- GaPtTh (P-62m, no. 189): r2SCAN interband ε2 (0.5 eV) 21, interband ε2 (0.75 eV) 32, interband ε2 (1 eV) 29, interband ε2 (1.25 eV) 33, interband ε2 (1.5 eV) 35, interband ε2 (2 eV) 25
- NiSbTe (Pmn2_1, no. 31): r2SCAN interband ε2 (3 eV) 18, interband ε2 (5 eV) 6.8
- Mo6CuSe6 (C2/m, no. 12): r2SCAN+rVV10 interband ε2 (3 eV) 16, interband ε2 (5 eV) 12
- RhSr2Sb2 (C2/m, no. 12): r2SCAN+rVV10 interband ε2 (0.5 eV) 33, interband ε2 (0.75 eV) 24, interband ε2 (1 eV) 18, interband ε2 (1.25 eV) 11, interband ε2 (1.5 eV) 9.4, interband ε2 (2 eV) 9.1
- FeCrAs (F-43m, no. 216): r2SCAN interband ε2 (0.5 eV) 23, interband ε2 (0.75 eV) 25, interband ε2 (1 eV) 14, interband ε2 (1.25 eV) 12, interband ε2 (1.5 eV) 15, interband ε2 (2 eV) 19
- AlCuPtNi (F-43m, no. 216): r2SCAN interband ε2 (3 eV) 9.0, interband ε2 (5 eV) 5.7
- Bi2AlZr3Hf3 (P-62m, no. 189): r2SCAN interband ε2 (3 eV) 15, interband ε2 (5 eV) 9.0
- AuAgPdY (F-43m, no. 216): r2SCAN interband ε2 (3 eV) 7.5, interband ε2 (5 eV) 8.0
- Al5PdSr (P4/mmm, no. 123): r2SCAN interband ε2 (0.5 eV) 27, interband ε2 (0.75 eV) 27, interband ε2 (1 eV) 25, interband ε2 (1.25 eV) 25, interband ε2 (1.5 eV) 31, interband ε2 (2 eV) 29
- Pt4Si (I4/m, no. 87): r2SCAN interband ε2 (0.5 eV) 77, interband ε2 (0.75 eV) 41, interband ε2 (1 eV) 35, interband ε2 (1.25 eV) 28, interband ε2 (1.5 eV) 23, interband ε2 (2 eV) 16
- GaPd2La (Pnma, no. 62): r2SCAN interband ε2 (0.5 eV) 65, interband ε2 (0.75 eV) 40, interband ε2 (1 eV) 34, interband ε2 (1.25 eV) 24, interband ε2 (1.5 eV) 27, interband ε2 (2 eV) 19
- SnNi2Y4Ge4 (C2/m, no. 12): r2SCAN interband ε2 (3 eV) 15, interband ε2 (5 eV) 8.5
- Cu3GaS4 (I-42m): r2SCAN interband ε2 (0.5 eV) 38, interband ε2 (0.75 eV) 12, interband ε2 (1 eV) 4.8, interband ε2 (1.25 eV) 2.4, interband ε2 (1.5 eV) 1.1, interband ε2 (2 eV) 0.49
- ordered Ta0.5Nb0.5Pd2 (Pmmm, no. 47): r2SCAN interband ε2 (0.5 eV) 32, interband ε2 (0.75 eV) 25, interband ε2 (1 eV) 23, interband ε2 (1.25 eV) 27, interband ε2 (1.5 eV) 23, interband ε2 (2 eV) 21
- Au15Ag2Ba2 (R-3m, no. 166): r2SCAN interband ε2 (3 eV) 7.6, interband ε2 (5 eV) 5.1
- NiNbTi (Fmmm, no. 69): r2SCAN interband ε2 (3 eV) 19, interband ε2 (5 eV) 9.8
- Al5NiZr2 (Pbam, no. 55): r2SCAN interband ε2 (3 eV) 17, interband ε2 (5 eV) 12
- CuMg2GeSe4 (I-42m): r2SCAN+rVV10 interband ε2 (3 eV) 2.5, interband ε2 (5 eV) 4.8
- Au4LaCa3 (Im-3m, no. 229): r2SCAN interband ε2 (3 eV) 4.7, interband ε2 (5 eV) 7.3
- AlCa2Ba (P4/mmm, no. 123): r2SCAN interband ε2 (0.5 eV) 33, interband ε2 (0.75 eV) 47, interband ε2 (1 eV) 24, interband ε2 (1.25 eV) 19, interband ε2 (1.5 eV) 15, interband ε2 (2 eV) 9.9
- GeTaSe4 (C2/m): r2SCAN+rVV10 interband ε2 (0.5 eV) 17, interband ε2 (0.75 eV) 8.4, interband ε2 (1 eV) 13, interband ε2 (1.25 eV) 20, interband ε2 (1.5 eV) 13, interband ε2 (2 eV) 8.9
- Cu3SrSb2 (C2/m, no. 12): r2SCAN interband ε2 (0.5 eV) 22, interband ε2 (0.75 eV) 21, interband ε2 (1 eV) 16, interband ε2 (1.25 eV) 14, interband ε2 (1.5 eV) 13, interband ε2 (2 eV) 15
- SiSe2F5 (C2/m, no. 12): r2SCAN+rVV10 interband ε2 (0.5 eV) 0.00, interband ε2 (0.75 eV) 0.00, interband ε2 (1 eV) 0.00, interband ε2 (1.25 eV) 0.00, interband ε2 (1.5 eV) 0.00, interband ε2 (2 eV) 0.00
- RuRhZnSb (F-43m): r2SCAN interband ε2 (0.5 eV) 31, interband ε2 (0.75 eV) 30, interband ε2 (1 eV) 26, interband ε2 (1.25 eV) 23, interband ε2 (1.5 eV) 20, interband ε2 (2 eV) 24
- Ga4Zn2La (Cmmm, no. 65): r2SCAN interband ε2 (0.5 eV) 108, interband ε2 (0.75 eV) 76, interband ε2 (1 eV) 52, interband ε2 (1.25 eV) 42, interband ε2 (1.5 eV) 37, interband ε2 (2 eV) 21
- Ba3Ge2Bi2 (Immm, no. 71): r2SCAN+rVV10 interband ε2 (3 eV) 13, interband ε2 (5 eV) 6.5
- In2Zr6C (P4/mmm, no. 123): r2SCAN interband ε2 (0.5 eV) 64, interband ε2 (0.75 eV) 36, interband ε2 (1 eV) 29, interband ε2 (1.25 eV) 22, interband ε2 (1.5 eV) 18, interband ε2 (2 eV) 22
- Mn2CaGe2 (I4/mmm, no. 139): r2SCAN interband ε2 (3 eV) 14, interband ε2 (5 eV) 7.4
- Rh8Mg (I4/mmm, no. 139): r2SCAN interband ε2 (0.5 eV) 235, interband ε2 (0.75 eV) 120, interband ε2 (1 eV) 82, interband ε2 (1.25 eV) 65, interband ε2 (1.5 eV) 48, interband ε2 (2 eV) 29
- Sn3AuPd4Sr2 (P-4m2, no. 115): r2SCAN interband ε2 (3 eV) 6.5, interband ε2 (5 eV) 5.5
- AgPt2Ba2 (Immm, no. 71): r2SCAN interband ε2 (3 eV) 9.2, interband ε2 (5 eV) 6.0
- Ga3AuPt4La2 (P-4m2, no. 115): r2SCAN interband ε2 (0.5 eV) 102, interband ε2 (0.75 eV) 60, interband ε2 (1 eV) 37, interband ε2 (1.25 eV) 27, interband ε2 (1.5 eV) 19, interband ε2 (2 eV) 13